Computed values

Calculations on a zero-bias junction of FE Hf0.5Zr0.5O2(001) (Pca2_1) with Ti-terminated TiN(111) on both sides (8 cation planes thick, ordered alloy, rock-salt TiN strained to fit the film, abrupt single-domain model, polarization counted from cubic fluorite, with Nb in place of all the outermost cations and 1/2 O added for each outermost cation at its top interface, polarized toward the top interface) with TASK on r2SCAN+rVV10 geometries (remark: the same calculation in HSE06 missed its lab check) yield an n-type SBH (polarization away from the interface) of 1.22 eV, an electron barrier height for polarization directed toward the interface of 1.63 eV, a depth of the valence-band maximum below the electrode Fermi level (P away from the interface) of 4.13 eV and a hole barrier Φ_h at the interface with positive bound polarization charge of 3.72 eV.

Calculations on a zero-bias junction of FE Hf0.5Zr0.5O2(001) (Pca2_1) with O-terminated IrO2(100) on both sides (8 cation planes thick, ordered alloy, rutile IrO2 strained to fit the film, abrupt single-domain model, polarization counted from cubic fluorite, with 1/2 O removed for each outermost cation at its top interface, polarized away from the top interface) with r2SCAN+rVV10 (remark: the same calculation in HSE06 missed its lab check) yield an n-type SBH (polarization away from the interface) of 2.41 eV, an electron barrier height for polarization directed toward the interface of 1.45 eV, a depth of the valence-band maximum below the electrode Fermi level (P away from the interface) of 2.18 eV and a hole barrier Φ_h at the interface with positive bound polarization charge of 3.14 eV.

Calculations on a tetragonal BaTiO3(001) thin film (space group P4mm) with aluminum (001) top and bottom electrodes shorted together (16 cation planes thick, ending in TiO2 below and BaO above, fcc Al strained to fit the film, started as one domain, polarized toward the top interface, polarity named as it started) with TASK on r2SCAN+rVV10 geometries (remark: the same calculation in HSE06 missed its lab check; the film split into two opposed domains, so its polarization and field are only means; an electrode reconstructed; carriers spilled into the film in r2SCAN+rVV10, so barriers and fields reflect a pinned band edge, not the interface; rough, as the potential in the film isn't linear) yield an n-type SBH (polarization away from the interface) of -0.18 eV, an electron barrier height for polarization directed toward the interface of -0.57 eV, a depth of the valence-band maximum below the electrode Fermi level (P away from the interface) of 2.73 eV and a hole barrier Φ_h at the interface with positive bound polarization charge of 3.12 eV.

Calculations on a short-circuited Hf(0001)/wurtzite Al0.75Y0.25N(0001)/Hf(0001) capacitor (film thickness 8 cation layers, ordered zigzag chains of the minor cation, hcp Hf constrained to the film's in-plane lattice, one domain) with PBEsol with a finer k-mesh on r2SCAN+rVV10 geometries (remark: the same calculation in HSE06 missed its lab check; the electrode is strained by up to 5.0%; an interface reacted; a band edge may be pinned at the Fermi level) yield an n-type SBH (polarization away from the interface) of 0.14 eV, an electron barrier height for polarization directed toward the interface of 0.71 eV, a depth of the valence-band maximum below the electrode Fermi level (P away from the interface) of 2.59 eV and a hole barrier Φ_h at the interface with positive bound polarization charge of 2.02 eV.

Calculations on the CoSi2(001)/Pca2_1-Hf0.5Zr0.5O2(001)/CoSi2(001) junction in short circuit with Si termination of both electrodes (8 cation planes thick, ordered alloy, fluorite-type CoSi2 strained to fit the film, abrupt single-domain model, polarization counted from cubic fluorite, with 1/2 F added for each outermost cation at its top interface, polarized toward the top interface) with RPBE on r2SCAN+rVV10 geometries (remark: the same calculation in HSE06 missed its lab check; the electrode is strained by up to 5.1%) yield an n-type SBH (polarization away from the interface) of 1.35 eV, an electron barrier height for polarization directed toward the interface of 1.36 eV, a depth of the valence-band maximum below the electrode Fermi level (P away from the interface) of 2.78 eV and a hole barrier Φ_h at the interface with positive bound polarization charge of 2.77 eV.

With PBEsol on r2SCAN+rVV10 geometries, we obtain for the ZrN/Ga0.67Sc0.33N/ZrN stack in short circuit ((0001)-oriented wurtzite film, Zr-terminated (111) electrodes) (single-domain film 8 cation planes thick, less abundant cation ordered in zigzag chains, ZrN in the rock-salt structure strained to match the film) (remark: the same calculation in HSE06 missed its lab check; an interface reacted; carriers spilled into the film in r2SCAN+rVV10, so barriers and fields reflect a pinned band edge, not the interface) an n-type SBH (polarization away from the interface) of -0.06 eV, an electron barrier height for polarization directed toward the interface of 1.12 eV, a depth of the valence-band maximum below the electrode Fermi level (P away from the interface) of 3.08 eV and a hole barrier Φ_h at the interface with positive bound polarization charge of 1.90 eV.

With RPBE on r2SCAN+rVV10 geometries, we obtain for a shorted capacitor of wurtzite Al0.75Y0.25N (0001) between B-ended ZrB2(0001) electrodes (8 cation planes thick, ordered alloy with zigzag chains of the rarer cation, AlB2-type ZrB2 strained to fit the film, abrupt single-domain model) (remark: the same calculation in HSE06 missed its lab check; the electrode is strained by up to 5.6%) an n-type SBH (polarization away from the interface) of 0.81 eV, an electron barrier height for polarization directed toward the interface of 1.79 eV, a depth of the valence-band maximum below the electrode Fermi level (P away from the interface) of 2.04 eV and a hole barrier Φ_h at the interface with positive bound polarization charge of 1.06 eV.

Calculations on a wurtzite-phase Al0.86B0.14N (0001) layer between two grounded N-terminated WN (0001) contacts (8-cation-layer monodomain film, minority cations ordered in zigzag chains, sharp interfaces, NiAs-structure WN electrodes strained to the film lattice) with spin-polarized r2SCAN+rVV10 on geometries relaxed without spin (remark: the same calculation in HSE06 missed its lab check; the electrode is strained by up to 5.5%; an electrode reconstructed) yield an n-type SBH (polarization away from the interface) of 4.21 eV, an electron barrier height for polarization directed toward the interface of 4.77 eV, a depth of the valence-band maximum below the electrode Fermi level (P away from the interface) of 0.94 eV and a hole barrier Φ_h at the interface with positive bound polarization charge of 0.38 eV.

Calculations on a shorted capacitor of polar (Pca21) ZrO2 (001) between Ti-ended TiN(111) electrodes (8 cation planes thick, rock-salt TiN strained to fit the film, abrupt single-domain model, polarization counted from cubic fluorite, with 1/2 O removed and 1/2 F added for each outermost cation at its top interface, polarized toward the top interface) with HSE06 band edges on the r2SCAN+rVV10 line-up (remark: this method missed its lab check) yield an n-type SBH (polarization away from the interface) of 1.28 eV, an electron barrier height for polarization directed toward the interface of 1.09 eV, a depth of the valence-band maximum below the electrode Fermi level (P away from the interface) of 4.29 eV and a hole barrier Φ_h at the interface with positive bound polarization charge of 4.48 eV.

With TASK on r2SCAN+rVV10 geometries, we obtain for an MFM capacitor at V = 0 (film: Pca21 Hf0.5Zr0.5O2 (111), both electrodes: Ru (0001)) (6 cation planes thick, ordered alloy, hcp Ru strained to fit the film, abrupt single-domain model, polarization counted from cubic fluorite, with Mo in place of all the outermost cations and 1 O added for each outermost cation at its top interface, polarized toward the top interface) (remark: the same calculation in HSE06 missed its lab check; rough, as the potential in the film isn't linear; the film became distorted at an interface) an n-type SBH (polarization away from the interface) of 2.39 eV, an electron barrier height for polarization directed toward the interface of 2.81 eV, a depth of the valence-band maximum below the electrode Fermi level (P away from the interface) of 3.02 eV and a hole barrier Φ_h at the interface with positive bound polarization charge of 2.59 eV.

With RPBE on r2SCAN+rVV10 geometries, we obtain for a short-circuited Ru(0001)/wurtzite AlN(0001)/Ru(0001) capacitor (16 cation planes thick, hcp Ru strained to fit the film, abrupt single-domain model) (remark: the same calculation in HSE06 missed its lab check; sensitive to the k-mesh) an n-type SBH (polarization away from the interface) of 2.62 eV, an electron barrier height for polarization directed toward the interface of 2.78 eV, a depth of the valence-band maximum below the electrode Fermi level (P away from the interface) of 1.72 eV and a hole barrier Φ_h at the interface with positive bound polarization charge of 1.57 eV.

Calculations on a tetragonal PbZr0.5Ti0.5O3(001) thin film (space group P4mm) with platinum (001) top and bottom electrodes shorted together (16 cation planes thick, ending in (Zr,Ti)O2 below and PbO above, ordered alloy, fcc Pt strained to fit the film, abrupt single-domain model, polarized away from the top interface) with PBEsol with a finer k-mesh on r2SCAN+rVV10 geometries (remark: the same calculation in HSE06 missed its lab check) yield an n-type SBH (polarization away from the interface) of 1.71 eV, an electron barrier height for polarization directed toward the interface of 0.71 eV, a depth of the valence-band maximum below the electrode Fermi level (P away from the interface) of 0.70 eV and a hole barrier Φ_h at the interface with positive bound polarization charge of 1.70 eV.

With LDA on r2SCAN+rVV10 geometries, we obtain for the Ag(001)/PbTiO3(001)/SrRuO3(001) capacitor, listed top to bottom, with SrO-ended SrRuO3 and tetragonal P4mm PbTiO3, in short circuit (film of 17 cation planes, TiO2-terminated on both sides, cubic SrRuO3 perovskite and fcc silver adopting the film's in-plane lattice, abrupt single-domain model, polarized away from the top interface by spontaneous reversal from the opposite polarity) (remark: the same calculation in HSE06 missed its lab check; the top electrode is strained by up to 5.0%; sensitive to the k-mesh; carriers spilled into the film in r2SCAN+rVV10, so barriers and fields reflect a pinned band edge, not the interface) an n-type SBH (polarization away from the interface) of 0.71 eV, an electron barrier height for polarization directed toward the interface of -0.32 eV, a depth of the valence-band maximum below the electrode Fermi level (P away from the interface) of 0.87 eV and a hole barrier Φ_h at the interface with positive bound polarization charge of 1.89 eV.

With TASK on r2SCAN+rVV10 geometries, we obtain for a polar orthorhombic HfO2(111) thin film (space group Pca2_1) with silver (111) top and bottom electrodes shorted together (6 cation monolayers, single-domain state, abrupt contacts to face-centred cubic Ag strained onto the film, P defined relative to centrosymmetric cubic fluorite) (remark: the same calculation in HSE06 missed its lab check; the electrode is strained by up to 7.0%; an electrode reconstructed) an n-type SBH (polarization away from the interface) of 2.28 eV, an electron barrier height for polarization directed toward the interface of 1.65 eV, a depth of the valence-band maximum below the electrode Fermi level (P away from the interface) of 3.52 eV and a hole barrier Φ_h at the interface with positive bound polarization charge of 4.16 eV.

Calculations on an MFM capacitor at V = 0 (film: Pca21 Hf0.5Zr0.5O2 (001), both electrodes: Mo (110)) (N = 8 cation planes, ordered solid solution, bcc Mo coherently strained to the film, abrupt single-domain slab, P measured from cubic Fm-3m fluorite, one monolayer of Ta in place of the top electrode's first plane, polarized toward the top interface) with HSE06 band edges on the r2SCAN+rVV10 line-up (remark: this method missed its lab check) yield an n-type SBH (polarization away from the interface) of 1.98 eV, an electron barrier height for polarization directed toward the interface of 1.63 eV, a depth of the valence-band maximum below the electrode Fermi level (P away from the interface) of 3.79 eV and a hole barrier Φ_h at the interface with positive bound polarization charge of 4.14 eV.

With r2SCAN+rVV10, we obtain for a tetragonal BaTiO3(001) thin film (space group P4mm) with chromium (001) top and bottom electrodes shorted together (16 cation planes thick, ending in TiO2 below and BaO above, bcc Cr strained to fit the film, abrupt single-domain model, polarized away from the top interface) (remark: the same calculation in HSE06 missed its lab check; carriers spilled into the film in r2SCAN+rVV10, so barriers and fields reflect a pinned band edge, not the interface; electrons in the film probably pin an interface's barrier) an n-type SBH (polarization away from the interface) of -0.44 eV, an electron barrier height for polarization directed toward the interface of 0.01 eV, a depth of the valence-band maximum below the electrode Fermi level (P away from the interface) of 2.67 eV and a hole barrier Φ_h at the interface with positive bound polarization charge of 2.23 eV.

With PBEsol on r2SCAN+rVV10 geometries, we obtain for a shorted capacitor of polar (Pca21) HfO2 (001) between Mo(110) electrodes (8 cation planes thick, bcc Mo strained to fit the film, abrupt single-domain model, polarization counted from cubic fluorite, with 1 O removed for each outermost cation at its top interface, polarized toward the top interface) (remark: the same calculation in HSE06 missed its lab check) an n-type SBH (polarization away from the interface) of 1.46 eV, an electron barrier height for polarization directed toward the interface of 0.53 eV, a depth of the valence-band maximum below the electrode Fermi level (P away from the interface) of 2.87 eV and a hole barrier Φ_h at the interface with positive bound polarization charge of 3.80 eV.

Calculations on a shorted MIM structure with nitrogen-terminated TiN(111) plates and a (100)-oriented P42/nmc HfO2 dielectric (8 cation planes, film clamped to the polar phase's lattice, pseudocubic indices, fourfold axis in-plane along the polar phase's long axis, rock-salt TiN strained to the film, abrupt single-domain model) with TASK on r2SCAN+rVV10 geometries (remark: the same calculation in HSE06 missed its lab check; an electrode reconstructed) yield an n-type Schottky barrier height Φ_Bn (mean of the two interfaces) of 2.29 eV and a p-type SBH (average of both contacts) of 3.65 eV.

Calculations on an MFM capacitor at V = 0 (film: Pca21 HfO2 (001), both electrodes: Pd (111)) (8 cation monolayers, single-domain state, abrupt contacts to face-centred cubic Pd strained onto the film, P defined relative to centrosymmetric cubic fluorite) with RPBE on r2SCAN+rVV10 geometries (remark: the same calculation in HSE06 missed its lab check; the electrode is strained by up to 5.3%; an electrode reconstructed) yield an n-type SBH (polarization away from the interface) of 2.50 eV, an electron barrier height for polarization directed toward the interface of 3.21 eV, a depth of the valence-band maximum below the electrode Fermi level (P away from the interface) of 2.10 eV and a hole barrier Φ_h at the interface with positive bound polarization charge of 1.39 eV.

Calculations on a polar orthorhombic Hf0.5Zr0.5O2(111) thin film (space group Pca2_1) with iridium (111) top and bottom electrodes shorted together (6 cation planes thick, ordered alloy, fcc Ir strained to fit the film, abrupt single-domain model, polarization counted from cubic fluorite, with 1/2 O removed and 1/2 F added for each outermost cation at its top interface, polarized toward the top interface) with PBEsol on r2SCAN+rVV10 geometries (remark: the same calculation in HSE06 missed its lab check) yield an n-type SBH (polarization away from the interface) of 1.79 eV, an electron barrier height for polarization directed toward the interface of 1.76 eV, a depth of the valence-band maximum below the electrode Fermi level (P away from the interface) of 2.20 eV and a hole barrier Φ_h at the interface with positive bound polarization charge of 2.23 eV.

Calculations on a wurtzite AlN(0001) film sandwiched between two Pt(111) electrodes under short-circuit boundary conditions (8 cation planes thick, fcc Pt strained to fit the film, single domain, with 1/3 F added for each outermost cation at its top interface, polarized toward the top interface) with RPBE on r2SCAN+rVV10 geometries (remark: the same calculation in HSE06 missed its lab check; an electrode reconstructed) yield an n-type SBH (polarization away from the interface) of 3.01 eV, an electron barrier height for polarization directed toward the interface of 2.47 eV, a depth of the valence-band maximum below the electrode Fermi level (P away from the interface) of 1.31 eV and a hole barrier Φ_h at the interface with positive bound polarization charge of 1.85 eV.

Calculations on a wurtzite ZnO(0001) film sandwiched between two W(110) electrodes under short-circuit boundary conditions (8 cation planes (monodomain), bcc tungsten electrodes strained to the film) with PBEsol with a finer k-mesh on r2SCAN+rVV10 geometries (remark: the same calculation in HSE06 missed its lab check; an interface reacted; sensitive to the k-mesh; a band edge is near the Fermi level in r2SCAN+rVV10, so carriers may spill into the film) yield an n-type SBH (polarization away from the interface) of -1.01 eV, an electron barrier height for polarization directed toward the interface of -0.76 eV, a depth of the valence-band maximum below the electrode Fermi level (P away from the interface) of 1.72 eV and a hole barrier Φ_h at the interface with positive bound polarization charge of 1.46 eV.

Calculations on the TiN/Al0.67Sc0.33N/TiN stack in short circuit ((0001)-oriented wurtzite film, Ti-terminated (111) electrodes) (8 cation planes thick, ordered alloy with zigzag chains of the rarer cation, rock-salt TiN strained to fit the film, single domain, with Si in place of all the outermost cations at its top interface, polarized toward the top interface) with PBEsol with a finer k-mesh on r2SCAN+rVV10 geometries (remark: the same calculation in HSE06 missed its lab check; the electrode is strained by up to 5.6%) yield an n-type SBH (polarization away from the interface) of 0.47 eV, an electron barrier height for polarization directed toward the interface of 1.61 eV, a depth of the valence-band maximum below the electrode Fermi level (P away from the interface) of 2.36 eV and a hole barrier Φ_h at the interface with positive bound polarization charge of 1.22 eV.

Calculations on an MFM capacitor at V = 0 (film: Pca21 Hf0.5Zr0.5O2 (001), both electrodes: W (110)) (8 cation planes thick, ordered alloy, bcc W strained to fit the film, abrupt single-domain model, polarization counted from cubic fluorite, with V in place of all the outermost cations and 1/2 O added for each outermost cation at its top interface, polarized toward the top interface) with LDA on r2SCAN+rVV10 geometries (remark: the same calculation in HSE06 missed its lab check; sensitive to spin) yield an n-type SBH (polarization away from the interface) of 1.29 eV, an electron barrier height for polarization directed toward the interface of 2.16 eV, a depth of the valence-band maximum below the electrode Fermi level (P away from the interface) of 2.72 eV and a hole barrier Φ_h at the interface with positive bound polarization charge of 1.85 eV.